Computed values

Crystal  Case  Functional  Remark  log₁₀ of the first-order rate constant for reaction from the adsorbed state, in s⁻¹, at 100 °C  log₁₀ of the first-order rate constant for reaction from the adsorbed state, in s⁻¹, at 200 °C  log₁₀ of the first-order rate constant for reaction from the adsorbed state, in s⁻¹, at 300 °C  log₁₀ of the first-order rate constant for reaction from the adsorbed state, in s⁻¹, at 400 °C
α-cristobalite SiO2(101) with 4.9 Q3 silanols (single Si-OH) per nm²  reaction O-Mn(iPr-amd)* + H2O + H2O → O-Mn(OH)* + HiPr-amd + H2O (co-reactant's ligand exchange; following O-H* + Mn(iPr-amd)2 → O-Mn(iPr-amd)* + HiPr-amd; the grafted Mn is bonded to one O and one OH of the surface; iPr-amd = N,N'-diisopropylacetamidinato), surface cell area 1.63 nm²  transition-state theory on ωB97M-V//r2SCAN+rVV10  r2SCAN+rVV10 missed its lab check on barriers; a barrierless path may exist; a lower path may exist; the products lie above the transition state  4.0  5.6  6.6  7.3